Crystal  Case  Method  Remark  Result
interfacial Au in the Cu(111)/N-TaN(0001) coincidence interface (N-terminated TaN, WC structure type)  substituting on the most open Cu site, one solute atom per 0.66 nm², matched at 4:3 surface cells, rotated by 30°, TaN strained by -0.6% and -0.6%  r²SCAN  not checked against measurements; an idealized interface, with no sites tried inside the TaN  segregation energy ΔE$_{seg}$ from a bulk Cu substitutional site (negative if bound) -0.02 eV
Zr at the coincidence boundary between Cu (111) and 3C-SiC (-1-1-1) terminated by C  one solute atom per 0.72 nm², matched at 13:9 surface cells, rotated by 13.9°, SiC strained by -1.4% and -1.4%  PBEsol  not checked against measurements; an idealized interface, with no sites tried inside the SiC  solute segregation energy to the lowest-energy site from a substitutional site in bulk Cu (negative if bound) -2.04 eV
Sb-doped Σ5 (001) twist grain boundary in fcc Cu  substituting on the most open Cu site, one solute atom per 0.64 nm²  r²SCAN  this method missed its lab check  segregation energy ΔE$_{seg}$ from a bulk Cu substitutional site (negative if bound) -0.72 eV
Mo at the coincidence interface of Cu(111) with N-terminated wurtzite AlN(000-1)  substituting for Cu 0.9 Å from the interface plane, one solute atom per 0.72 nm², matched at 13:9 surface cells, rotated by 13.9°, AlN strained by -2.2% and -2.2%  r²SCAN  not checked against measurements; an idealized interface, with no sites tried inside the AlN; the cell's two interfaces act on each other across the thin layer  segregation energy ΔE$_{seg}$ from a bulk Cu substitutional site (negative if bound) -0.51 eV
In at the Cu(001)/TiN(001) coincidence interface  one solute atom per 0.83 nm², matched at 13:9 surface cells, rotated by 33.7°, TiN strained by 1.5% and 1.5%  PBEsol  not checked against measurements; an idealized interface, with no sites tried inside the TiN  solute segregation energy to the lowest-energy site from a substitutional site in bulk Cu (negative if bound) -0.85 eV
interfacial S at coincident Cu(111)/Mo(110)  one solute atom per 1.11 nm², matched at 10:8 surface cells, rotated by 5.3°, Mo strained by 0.3% and -1.7%  RPBE  not checked against measurements; an idealized interface, with no sites tried inside the Mo  solute segregation energy to the lowest-energy site from a substitutional site in bulk Cu (negative if bound) -0.83 eV
Zn at the Cu(111)/h-BN interface (coherent, 2 BN layers)  one solute atom per 0.66 nm², matched at 1:1 surface cells, rotated by 0°, BN strained by 0.7% and 0.7%  rev-vdW-DF2  not checked against measurements; an idealized interface, with no sites tried inside the BN  solute segregation energy to the lowest-energy site from a substitutional site in bulk Cu (negative if bound) -0.19 eV
Ga at the coincidence interface of Cu(111) with Ta-terminated trigonal Ta2N(0001)  substituting for Cu 1.0 Å from the interface plane, one solute atom per 0.72 nm², matched at 13:9 surface cells, rotated by 13.9°, Ta2N strained by -1.2% and -1.2%  r²SCAN  not checked against measurements; an idealized interface, with no sites tried inside the Ta2N  segregation energy ΔE$_{seg}$ from a bulk Cu substitutional site (negative if bound) -0.16 eV
interfacial Mg at coincident Cu(111)/W(110)  substituting for Cu 3.1 Å from the interface plane, one solute atom per 1.11 nm², matched at 10:8 surface cells, rotated by 5.3°, W strained by -0.3% and -2.3%  r²SCAN  not checked against measurements; an idealized interface, with no sites tried inside the W  segregation energy ΔE$_{seg}$ from a bulk Cu substitutional site (negative if bound) -0.10 eV
gallium at the coincidence interface joining Cu(111) to bcc Ta(110)  substituting on the most open Cu site, one solute atom per 0.78 nm², matched at 14:10 surface cells, rotated by 10.2°, Ta strained by 3.1% and -2.7%  r²SCAN  not checked against measurements; an idealized interface, with no sites tried inside the Ta  segregation energy ΔE$_{seg}$ from a bulk Cu substitutional site (negative if bound) -0.17 eV
Ge at the Cu/SiO$_{2}$ coincidence phase boundary, (111) plane of Cu against the O-terminated (0001) plane of α-quartz SiO$_{2}$  one solute atom per 0.66 nm², matched at 4:1 surface cells, rotated by 0°, SiO2 strained by 2.8% and 2.8%  r²SCAN  not checked against measurements; an idealized interface, with no sites tried inside the SiO2  solute segregation energy to the lowest-energy site from a substitutional site in bulk Cu (negative if bound) -0.30 eV